LDA run on BiAsS3 (Pmn21) finished: me* = 0.42 m0
rev-vdW-DF2 run on ordered AlAs0.4Sb0.6 (Imm2) finished: me* = 0.35 m0
TASK run on Cs2SbO3F (I4mm) finished: me* = 0.53 m0
rev-vdW-DF2 run on Ga3SeS2 (P-1) finished: me* = 0.16 m0
PBEsol run on ordered Mg0.25Zn1.75SO (Cm) finished: me* = 0.17 m0
HSE06 run on InGa4PAs4 (R3m) finished: me* = 0.06 m0
PBEsol run on Pb2HgI2Cl2 (Cm) finished: me* = 0.24 m0
rVV10 run on PoTeCl2 (C2/m) finished: me* = 0.18 m0
LDA+SOC run on AgCsI2 (P4/nmm) finished: me* = 0.40 m0
r2SCAN run on HfPbGe2O8 (C2/m) finished: me* = 0.30 m0
r2SCAN run on TiAg2BeSe4 (I-42m) finished: me* = 2.33 m0
r2SCAN+D3(BJ)-ATM run on ordered Cd0.2Hg0.4Zn0.4Te (R3m) finished: me* = 0.04 m0